At the r²SCAN+rVV10 level, P63/mmc Pt2B(0001) on P-1 Bi4O7(110) shows a shortest distance across of 2.00 Å and an interface dipole of 1.11 eV. At the r²SCAN+rVV10 level, Pnma CaH2(001) on 4H SiC(0001)A shows a shortest distance across of 1.62 Å. At the r²SCAN+rVV10 level, magnesium antimonide (10-11) covered by lithium (100) shows a shortest distance across of 2.69 Å and an interface dipole of -0.00948 eV. At the r²SCAN+rVV10 level, Fm-3m Al(100) on F-43m AlSb(100), fit 2 shows a shortest distance across of 2.73 Å and an interface dipole of -0.959 eV. At the r²SCAN+rVV10 level, cubic zinc sulfide (100) covered by bismuth (0001) shows a shortest distance across of 2.82 Å and an interface dipole of -0.693 eV. At the r²SCAN+rVV10 level, Pm-3m TbZn(100) on P63mc AlN(10-10), fit 2 shows a shortest distance across of 2.54 Å and an interface dipole of -0.218 eV. At the r²SCAN+rVV10 level, aluminum antimonide (110) covered by HoRh (100) shows a shortest distance across of 2.38 Å and an interface dipole of -0.431 eV. According to r²SCAN+rVV10, gallium phosphide (111)A covered by PtCoO2 (0001), coincidence cell 2 has a shortest distance across of 2.27 Å and an interface dipole of 1.21 eV. According to r²SCAN+rVV10, boron phosphide (110) covered by thorium monoselenide (100) has a shortest distance across of 2.54 Å and an interface dipole of -2.75 eV. According to r²SCAN+rVV10, aluminum arsenate (01-12) covered by trigonal silica (01-11) has a shortest distance across of 1.59 Å. According to r²SCAN+rVV10, tetragonal zirconia (101) covered by antimony (0001) has a shortest distance across of 2.89 Å and an interface dipole of -0.112 eV. At the r²SCAN+rVV10 level, silica (100) [P41212] covered by strontium fluoride (110), coincidence cell 2 shows a shortest distance across of 1.61 Å.